First-principles data

In3AlSe6 (space group R3) by r²SCAN → volume per atom 24.4 Å^3/atom